First-principles data

When half-Heusler MgPdSb (F-43m) is calculated with RPBE (remark: +4.05 eV on another face), the DFT-RPBE ΔΔE_ads(C − O) is 3.31 eV.
We ran RPBE on Hf2NiAl3 (R-3m, no. 166) and found that its DFT-RPBE ΔΔE_ads(C − O) is 3.92 eV.